- hexagonal YCuGe (yttrium copper germanide) in P6$_3$/mmc, No. 194: r2SCAN phonon energy below which half of the resistivity at 77 K lies 13 meV